| formula | case | theory | remark | result |
|---|---|---|---|---|
| InGaZnO4 (amorphous, low density, 5.24 g/cm³) | In atom (bonded to 6 O; 3.61 Å from the defect) at interstitial H (charge -1; as a hydroxyl; nearest metals Ga at 2.3 Å, Zn at 2.6 Å, Ga at 2.7 Å, Ga at 3.0 Å and In at 3.6 Å) | LAK on r2SCAN geometries | such values missed their lab check, which had only other elements; a learned potential made the glass; metals trap two of the electrons, and in HSE06 such forms are almost never as stable as charge +1 | ¹¹⁵In C_Q -187 MHz |
| amorphous In-Ga-O with In:Ga = 3:1 | In atom (bonded to 4 O and 1 H; to 5 O without the defect; 1.97 Å from the defect) at interstitial H (charge -1; as H on metal; nearest metals In at 1.8 Å, In at 2.0 Å, Ga at 2.4 Å, In at 2.9 Å and In at 3.5 Å) | r2SCAN | such values missed their lab check, which had only other elements; a learned potential made the glass; usually not the lowest form at this charge; includes a lasting rearrangement of the glass | ¹¹⁵In C_Q 362 MHz; EFG asymmetry parameter η 0.26 |
| amorphous indium gallium zinc oxide with an atomic ratio of In:Ga:Zn = 3:1:2 | In atom (neighbours O at 2.05, 2.13, 2.19 and 2.26 Å; H at 1.82 Å; nearest metal In at 3.03 Å; 1.82 Å from the defect) at an O vacancy holding one H (charge +1; as H on metal; the missing O was bonded to 3 In and 1 Ga; nearest metals In at 2.0 Å, In at 2.2 Å, In at 2.3 Å, Ga at 2.8 Å and Zn at 3.2 Å) | HSE06 on r2SCAN geometries | such values missed their lab check, which had only other elements; a learned potential made the glass | ¹¹⁵In C_Q -225 MHz; EFG asymmetry parameter η 0.20 |
| amorphous indium gallium zinc oxide with an atomic ratio of In:Ga:Zn = 10:1:1 | In atom (bonded to 5 O; to 4 O without the defect; 2.90 Å from the defect) at interstitial H (charge -1; as a hydroxyl; nearest metals In at 2.6 Å, In at 2.6 Å, In at 2.8 Å, In at 2.9 Å and In at 3.0 Å) | HSE06 on r2SCAN geometries | such values missed their lab check, which had only other elements; a learned potential made the glass; it may ionize in a larger cell; metals trap two of the electrons, and in HSE06 such forms are almost never as stable as charge +1; includes a lasting rearrangement of the glass | ¹¹⁵In C_Q 109 MHz |
| amorphous indium gallium zinc oxide with an atomic ratio of In:Ga:Zn = 2:1:1 | In atom (bonded to 5 O; 3.67 Å from the defect) at interstitial H (charge -1; as H on metal; nearest metals Zn at 1.5 Å, Ga at 2.1 Å, In at 2.6 Å, In at 3.2 Å and Ga at 3.5 Å) | r2SCAN | such values missed their lab check, which had only other elements; a learned potential made the glass; usually not the lowest form at this charge; the sign means little, as η is near 1 | ¹¹⁵In C_Q 164 MHz; EFG asymmetry parameter η 0.98 |